DFT results

| Formula | Symmetry | Theory | Result |
|---|---|---|---|
| Ti₃Co₅Al₃ | Imm2, orthorhombic | GGA-PBE | mass density 6.00 g/cm3; decomposition energy ΔE_d (compound minus competing phases) 34 meV per atom; cohesive energy per atom 5.22 eV atom⁻¹ |
| RbInS₂ | I4̄2d, tetragonal | r²SCAN+rVV10 | E_form -1.1 eV atom⁻¹ |
| Sr₂MnMoO₆ | P2₁/c, monoclinic | r²SCAN | E_form -2.7 eV atom⁻¹ |
| ErRuSn | Pnma, orthorhombic | GGA-PBE | E_form -0.5 eV atom⁻¹ |
| FeAl3O6 | Pna21 | r²SCAN+U | E_form -2.9 eV atom⁻¹ |
| Li2MgSnS4 | I-4 | HSE06 with spin-orbit coupling | calculated band gap 3.6 eV |
| BaPb₂O₃ | Cm, monoclinic | rev-vdW-DF2 | magnetic moment 0.0 μB per atom |
| Na₃Co₂AlO₆ | P3̄m1, trigonal | r²SCAN+U | E_form -2.0 eV atom⁻¹ |